At the DFT-HSE06 level, RbBiNiBr6 (space group P312) shows a size of the largest magnetic moment inside any nickel atomic sphere of 1.67 Bohr magnetons. According to DFT-HSE06, BaO8SbV2 (space group P-3, #147) has a size of the largest magnetic moment inside any vanadium atomic sphere of 0.21 Bohr magnetons and a size of the largest magnetic moment inside any antimony atomic sphere of 0.11 Bohr magnetons. According to DFT-HSE06, Cr2Li5O8 (space group P-1, #2) has a size of the largest magnetic moment inside any chromium atomic sphere of 0.70 Bohr magnetons. According to DFT-HSE06, AgF6HMn (space group P1, #1) has a size of the largest magnetic moment inside any manganese atomic sphere of 3.19 Bohr magnetons and a size of the largest magnetic moment inside any silver atomic sphere of 0.62 Bohr magnetons. According to DFT-HSE06, I6MnZn2 (space group C2/m, #12) has a size of the largest magnetic moment inside any manganese atomic sphere of 4.60 Bohr magnetons. At the DFT-HSE06 level, Cl2Cs2I4Ta (space group C2/m, #12) shows a size of the largest magnetic moment inside any tantalum atomic sphere of 0.53 Bohr magnetons. At the DFT-HSE06 level, LuFe2O4 (space group Pm) shows a size of the largest magnetic moment inside any iron atomic sphere of 3.86 Bohr magnetons and a size of the largest magnetic moment inside any oxygen atomic sphere of 0.12 Bohr magnetons. At the DFT-HSE06 level, F6Na2Y (space group P-62m, #189) shows a size of the largest magnetic moment inside any fluorine atomic sphere of 0.23 Bohr magnetons.